Calculated properties

HSE06 predicts that the Hᵢ defect in α-quartz GeO₂ in P3₁21, #152 (charge 0, spin 1/2, about C1 symmetry, nucleus: Ge with 3 O at 1.78 to 1.82 Å, with the most spin) (remark: this charge is never the stable one; the sign means little, as η is near 1) has a ⁷³Ge quadrupolar coupling constant of 26.0 MHz and a η_EFG of 0.95.
DD-PBE0 on HSE06 geometries gives the Ge_N defect in beta-N₄Si₃ (charge 0, spin 1/2, on the N site with 3 Si at a mean 1.73 Å, about C3h symmetry, nucleus: Ge with 3 Si at 2.14 Å, part of the defect and with the most spin) (remark: this charge is never the stable one) a ⁷³Ge quadrupolar coupling constant of -109 MHz and a spin density integrated over the atom's Voronoi cell of 0.538 electrons.
r2SCAN on HSE06 geometries gives the Ge_Al–Hᵢ center in α-Al₂O₃ in R3̄c, #167 (charge +1, spin 1/2, about C1 symmetry, nucleus: Ge with 5 O at 1.82 to 2.14 Å, part of the defect and with the most spin) (remark: this charge is never the stable one) a ⁷³Ge quadrupolar coupling constant of 28.7 MHz and a spin density integrated over the atom's Voronoi cell of 0.416 electrons.
DD-PBE0 on HSE06 geometries gives Ge on In's site next to N on O's site in bixbyite In2O3 in Ia-3 (charge +1, spin 1/2, on the In site with 6 O at a mean 2.18 Å, about C1 symmetry, nucleus: Ge with 5 O at 1.93 to 1.99 Å and 1 N at 1.96 Å, part of the defect, 1.96 Å from the atom with the most spin) (remark: this charge is never the stable one) a ⁷³Ge quadrupolar coupling constant of 31.3 MHz and a spin density integrated over the atom's Voronoi cell of -0.009 electrons.
r2SCAN on HSE06 geometries gives Ge on Ga's site next to a vacancy of Ga in wurtzite GaN in P63mc (charge 0, spin 1, about C1 symmetry, nucleus: Ge with 4 N at 1.79 to 1.91 Å, part of the defect, 5.12 Å from the atom with the most spin) a ⁷³Ge quadrupolar coupling constant of 35.7 MHz and a spin density integrated over the atom's Voronoi cell of 0.000 electrons.
r2SCAN on HSE06 geometries gives the Ge_Si–V_O center in α-quartz O₂Si in P3₂21, #154 (charge +1, spin 1/2, about C1 symmetry, nucleus: Ge with 3 O at 1.75 Å, part of the defect and with the most spin) (remark: this charge is never the stable one) a ⁷³Ge quadrupolar coupling constant of 15.5 MHz and a spin density integrated over the atom's Voronoi cell of 0.631 electrons.